2H-tin(IV) sulfide, at 1.5 GPa
functional: HSE06@PBE
computed minimum direct energy gap: 2.446 eV
experiment: SnS2 (CdI2 type, P-3m1) at ambient pressure: smallest direct gap 2.88 eV (single crystal, forbidden direct transitions, optical absorption)